Calculations on Hf3SeS4Te (space group P1) with DFT-LDA (remark: doubtful: it includes the strain energy of another functional's geometry) yield an enthalpy of mixing ΔH_mix from the R3 end members Hf3Se5Te and Hf3S5Te of 0.087 meV per atom.
Calculations on Hf3Se2S3Te (space group P1, No. 1) with r2SCANh (remark: doubtful: it includes the strain energy of another functional's geometry) yield an enthalpy of mixing ΔH_mix from the R3 end members Hf3Se5Te and Hf3S5Te of 0.128 meV per atom.